Calculated properties

Task: estimate the RPBE//rev-vdW-DF2 result for Ti(CH3CH(CH3)OH)N adsorbed on N/Ti-terminated TiN(100) (remark: the same calculation in rev-vdW-DF2 missed its lab check).
Answer: E_form (ref. Ti(s), CH4(g), H2O(g), NH3(g), H2(g)) 3.43 eV

Task: estimate the DD-PBE0 result for interstitial oxygen in amorphous InGaZnO4 quenched at 270 K/ps (at a site where it rests at charge 0 as a peroxide ion, with O bonded to In at 2.17 Å, In at 2.23 Å, In at 2.24 Å, and O bonded to Ga at 1.90 Å, In at 2.25 Å, Fermi level at the conduction band minimum, against ½O2) (remark: a learned potential made the glass; not checked against measurements, and a related check on crystals missed; one site in one model).
Answer: ΔE_f (charge 0) 0.94 eV and ΔE_f (charge -2) -2.02 eV

Q: What does optB88-vdW//rev-vdW-DF2 give for Mo(C2H5)F4 on Mo(110) (remark: the same calculation in rev-vdW-DF2 missed its lab check; some starts fell apart, so it may be short-lived)?
A: The formation energy referenced to solid Mo and gas-phase CH4, HF and H2 is -3.17 eV.

Task: estimate the r2SCAN+rVV10 result for an O vacancy near the interface between amorphous HfO2 and monolayer WS2, HfO2 on top (in a-HfO2, 5.2 Å from interface 1, site bonded to 4 Hf, E_F at the monolayer WS2 VBM, referenced to molecular O2) (remark: one site in one model; not checked against measurements).
Answer: ΔE_f, charge state +1 4.52 eV and ΔE_f, charge state 0 6.40 eV

Q: What does HISS give for a self-trapped-hole peroxide center with net charge +2 in amorphous In-Ga mixed oxide ([In]:[Ga] = 1:1) (E_F at the conduction band minimum, pristine-film reference, on atoms within a few Å of an O site with states at the VBM (original first shell: 1 Ga at 1.87 Å, 2 In at 2.04 and 2.23 Å)) (remark: a learned potential made the glass; not checked against measurements, and a related check on crystals missed; one site in one model)?
A: The ΔE_f (charge +2) is 3.28 eV.

Task: estimate the DD-PBE0 result for a self-trapped-hole peroxide center with net charge +2 in amorphous Ga-Zn mixed oxide ([Ga]:[Zn] = 1:1) (E_F at the conduction band minimum, pristine-film reference, on atoms within a few Å of an O site with states at the VBM (original first shell: 1 Ga at 1.81 Å, 2 Zn at 1.88 and 1.96 Å)) (remark: a learned potential made the glass; not checked against measurements, and a related check on crystals missed; one site in one model; includes a lasting rearrangement of the glass).
Answer: ΔE_f (charge +2) 5.71 eV

Q: What does RPBE//rev-vdW-DF2 give for CH3NCH adsorbed on Al/Ni-terminated NiAl(110) (remark: the same calculation in rev-vdW-DF2 missed its lab check)?
A: The formation energy taking CH4(g), NH3(g) and H2(g) as reference states is 3.28 eV.

Task: estimate the HSE06 (relaxed in HSE06) result for amorphous indium gallium zinc oxide (In:Ga:Zn = 5:1:3 in atomic ratio) with interstitial oxygen (at a site where it rests at charge 0 as a peroxide ion, with O bonded to Zn at 2.02 Å, Zn at 2.03 Å, In at 2.40 Å, and O bonded to In at 2.13 Å, In at 2.14 Å, Fermi level at the conduction band minimum, against ½O2) (remark: a learned potential made the glass; not checked against measurements, and a related check on crystals missed; one site in one model; includes a lasting rearrangement of the glass).
Answer: ΔE_f (charge -1) 0.53 eV